compound	space group	system	theory	remark	result
ordered Cs₀.₂₅K₀.₇₅H	I4/mmm	-	DFT (LDA)	-	harmonic mean of the directional hole effective masses 0.846 m_e; Voigt–Reuss–Hill shear modulus 9.38 GPa; Hill-averaged Young's modulus 23.99 GPa; elastic stiffness coefficient c11 36.77 GPa; elastic stiffness coefficient c12 6.32 GPa
Sc3InN4	Cmmm	+1.5% biaxial strain in the (001) plane	DFT-HSE06	-	calculated energy band gap 1.82 eV
S₁₂TeY₆	R3̄	-	DFT-r2SCAN	-	K_0 69 GPa
Lu2Pt2Al	Immm	-	DFT-HSE06	-	calculated energy band gap 0.00 eV
ScInSSe	R3m	-	MACE-MPA-0 (machine-learned potential)	without LO-TO splitting	highest phonon wavenumber at q = 0 (without LO–TO splitting) 278 1/cm
CoNZn₃	P4/mmm	+2% uniaxial deformation along [001]	r2SCAN+SOC	-	calculated energy band gap 0.00 eV
N₄NbTi₂Zr	P4/mmm	-	DFT-r2SCAN	-	lattice constant a 3.103 Å; c 8.770 Å; crystal density 6.606 g/cc; mean nearest-neighbor separation 2.153 Å
O₇Si₂SrZr	Cmcm	-	SevenNet-l3i5+D3(BJ) (machine-learned potential)	-	Voigt–Reuss–Hill shear modulus 40.57 GPa; Hill-averaged Young's modulus 106.7 GPa; VRH Poisson's ratio 0.315; longitudinal acoustic velocity (polycrystalline average) 6.151 km s⁻¹; speed of sound (shear waves, polycrystal) 3.199 km s⁻¹; Debye temperature (elastic) 450.8 K
SiGeCl4	Pmn21	-	HSE06+D3	-	V/N 30.4 Å^3/atom
Cs₂O₂Zn	I4/mmm	-	DFT-r2SCAN	-	formation enthalpy -1.42 eV atom⁻¹
HfTi₂Zn	I4/mmm	-	PET-OMat-S (machine-learned potential)	without LO-TO splitting	highest phonon wavenumber at q = 0 (without LO–TO splitting) 252 1/cm
CuGe₂PdSr	I4̄m2	at 4 GPa	DFT-HSE06	-	calculated energy band gap 0.00 eV